Calculated properties

AsHfLa in P4/nmm, No. 129 was studied in HSEsol (remark: without LO-TO splitting), where its highest zone-center phonon frequency equals 195 cm⁻¹. Within PET-OMAD-S (machine-learned potential), GeMgSr in Pnma, No. 62 (remark: without LO-TO splitting) is found to have a highest zone-center phonon frequency of 243 cm⁻¹. Within SG4, Fr2RbH3 in I4/mmm (-3% biaxial strain in the (100) plane, other dimensions held) (remark: without LO-TO splitting) is found to have a highest zone-center phonon frequency of 672 cm⁻¹. GeNbTi in Pmmn, No. 59 was studied in PET-OMAD-S (machine-learned potential) (remark: without LO-TO splitting), where its highest zone-center phonon frequency equals 282 cm⁻¹. MgNa₂Se₄Zr in P2/m, No. 10 was studied in DFT-PBEsol (remark: without LO-TO splitting), where its highest zone-center phonon frequency equals 272 cm⁻¹. Ag₄Rh in I4/m, No. 87 was studied in HISS (remark: without LO-TO splitting), where its highest zone-center phonon frequency equals 168 cm⁻¹. Within DFT-r2SCAN, V₄WZr in F-43m, No. 216 (at 9 GPa) (remark: without LO-TO splitting) is found to have a highest zone-center phonon frequency of 367 cm⁻¹. Within PET-OMAD-S (machine-learned potential), ordered Cs₀.₅K₀.₅MgSb₀.₂₅As₀.₇₅ in I4mm, No. 107 (+0.75% biaxial strain in the (001) plane) (remark: without LO-TO splitting) is found to have a highest zone-center phonon frequency of 297 cm⁻¹.